Calculated properties

According to MACE-MPA-0 (machine-learned potential), Pb₂HfSnO₆ in Imm2, #44 has a ΔHf of -2.08 eV/atom.
According to HSE06, LiCuGa2SeS3 in P1 has a ΔHf of -0.92 eV/atom.
At the vdW-DF-C09 level, NbInO₂ in R3̄m, #166 shows a ΔHf of -1.92 eV/atom.
According to PBEsol, K2SnHfTe2Se2 in P2/m has a ΔHf of -0.93 eV/atom.
At the r²SCAN+rVV10 level, Pb₂BiNbO₆ in P4/mmm, #123 shows a ΔHf of -1.63 eV/atom.
According to r2SCAN, CaMg₂Al₂Se₆ in P1, #1 has a ΔHf of -1.33 eV/atom.
At the OFR2 level, Lu2AuO2 in I4/mmm shows a ΔHf of -2.66 eV/atom.
According to HSE06, Sc₂CuGa₃ in P3m1, #156 has a ΔHf of -0.63 eV/atom.